Simulation summary

* lithium bismuthate (#167), constrained to the LiNbO₃ lattice: HSE06+D3(BJ) calculated smallest valence-to-conduction band gap at the same k-point 2.565 eV; vs measured: unstrained LiBiO3 (Pccn): band gap = 1.63 eV
* NaCl-type scandium monoselenide: MACE-MPA-0 (machine-learned potential) (remark: without LO-TO splitting) highest-frequency Γ mode without LO–TO splitting 193 cm^-1
* NaCl-type magnesium selenide: PBE0@PBE calculated bandgap 3.4 eV; vs measured: MgSe (zinc blende, F-43m): band gap = 4.05 eV (300 K)
* Li₂GeMoO₆ (#148), 2 GPa: rSCAN (remark: doubtful) CBM effective mass 1.59 m_0
* Sr2TiMnO6 (P4/mmm), +3% shear strain between [110] and [001]: LDA (remark: not the ground state; doubtful) mean density of states in a window of roughly ±0.2 eV centred on EF 0.115 states/eV per atom, DOS spin polarization near EF 87.63 %
* CuNb (Cmcm): PET-MAD-S 1.6 (machine-learned potential) ΔHf 0.1 eV per atom
* ordered PbZr₀.₅Hf₀.₅O₃ (#99): PBEsol directionally averaged hole effective mass (harmonic mean) 0.568 m_0
* Ag3VO4 (C2/c), +3% biaxial strain in the (001) plane: r2SCAN directionally averaged hole effective mass (harmonic mean) 1.240 m_0, total energy per atom referenced to zero strain 3.903 meV atom⁻¹, mean in-plane stress σ∥ (positive = tensile) 1.526 GPa
* InAl₂As₂Sb (#44): r2SCAN CBM effective mass 0.09 m_0
* Ti₂Si₂N₄SO (#8), (001)-plane biaxial strain: -0.5%: MACE-MPA-0+D3(BJ) (machine-learned potential) average volume per atom 13 A^3/atom
* Ti₂HgC₂ (titanium mercury carbide) (#99), -1.5% [110] uniaxial strain: PBE mean ε_trans 0.298 %
* Ba₂TiSnO₆ (barium titanium tin oxide) (#123): HSE06 calculated bandgap 3.9 eV
* monoclinic hafnium oxide (#14), (001)-plane biaxial strain: -1%: mBJ calculated bandgap 5.7 eV; vs measured: unstrained HfO2 (monoclinic, P21/c): band gap = 5.7 eV
* zincochromite (zinc chromite), (001)-plane biaxial strain: +1.2%: r²SCANh (remark: not the ground state) magnetization M 0.9 μB per atom
* GaSbSeTe₂, atomically thin sheet: HSE06 calculated bandgap 1.3 eV
* NaLaZr₂O₆ (sodium lanthanum zirconium oxide) (#25), 9 GPa: PBE (remark: doubtful) directionally averaged hole effective mass (harmonic mean) 1.905 m_0
* Ga₂Al₂SnO₈ (gallium aluminum tin oxide) (#12), (001)-plane biaxial strain: +2%: SevenNet-0 (machine-learned potential) average volume per atom 12 A^3/atom
* ordered Sn₀.₅Ge₀.₅O₂ (#65), (001)-plane biaxial strain: +1%: SevenNet-l3i5 (machine-learned potential) total energy per atom referenced to zero strain 1.942 meV atom⁻¹, mean in-plane stress σ∥ (positive = tensile) 2.737 GPa
* cesium auride (#221), ε = -2.25% along [111], all other strain components zero: PBE CBM effective mass 0.26 m_0
* Cs₃ZnBr₅ (cesium zinc bromide) (#140): PBEsol calculated smallest valence-to-conduction band gap at the same k-point 3.726 eV
* LaAgO₂ (lanthanum silver oxide) (#187): PW91 density of states at the Fermi energy 0.049 states/eV per atom
* ordered NbMoGe₁.₅Si₂.₅ (#38): LDA (VWN) calculated bandgap 0.0 eV
* Pb₃HfTi₂O₉ (lead hafnium titanium oxide) (#65): PBEsol calculated smallest valence-to-conduction band gap at the same k-point 2.087 eV
* In2GaAl3N6 (P31m), +2.4% uniaxial strain along [0001]: HSE06@PBE calculated bandgap 2.3 eV
* ordered GaP₀.₅Sb₀.₅ (#115), constrained to the Ga₂AsSb lattice: LDA G_VRH 39.19 GPa, E_Hill 93.91 GPa, elastic tensor component C11 108.7 GPa, elastic tensor component C12 13.83 GPa, elastic tensor component C13 32.45 GPa, elastic tensor component C33 91.71 GPa
* ordered GaP₀.₂As₀.₈ (#119): GFN1-xTB (tight binding) lowest q = 0 optical phonon frequency ν_opt (minus sign if imaginary) 51.50 cm^-1
* WSeTe (#156), 2 GPa: PBE+D3(BJ) density of states at the Fermi energy 0.292 states/eV per atom, ⟨vF⟩ 3.667 10⁵ m/s
* Ag-Cu compound AgCu (#156): WC mean density of states in a window of roughly ±0.2 eV centred on EF 0.288 states/eV per atom, ⟨vF⟩ 11.17 10⁵ m/s
* Ru3AuAlB7 (Pm), -1% biaxial strain in the (001) plane: PBEsol mean density of states in a window of roughly ±0.4 eV centred on EF 0.263 states/eV per atom, mean in-plane stress σ∥ (positive = tensile) -2.557 GPa
* RuMn₃O₈ (ruthenium manganese oxide) (#6): MACE-MPA-0 (machine-learned potential) (remark: not the ground state) lowest q = 0 optical phonon frequency ν_opt (minus sign if imaginary) 43.74 cm^-1
* Ag-Ni-Sn compound Ag₅NiSn₂ (#6), (100)-plane biaxial strain: +1.2%: PET-OMat-S (machine-learned potential) average volume per atom 19 A^3/atom
* Pt₃IrGe₂Si₂ (#6), (010)-plane biaxial strain: +3%: SCAN mean density of states in a window of roughly ±0.2 eV centred on EF 0.239 states/eV per atom